Simulation summary

## YSc2Rh (Pnma)
r2SCAN meta-GGA results
shear modulus: 19 GPa
modulus of elasticity: 51 GPa

## HoHfN2 (P4/mmm)
r2SCAN meta-GGA results
shear modulus: 169 GPa
modulus of elasticity: 408 GPa

## GdNi3 (R-3m)
r2SCAN meta-GGA results
shear modulus: 59 GPa
modulus of elasticity: 154 GPa

## Sc4SbS2 (Cmcm)
r2SCAN meta-GGA results
shear modulus: 48 GPa
modulus of elasticity: 122 GPa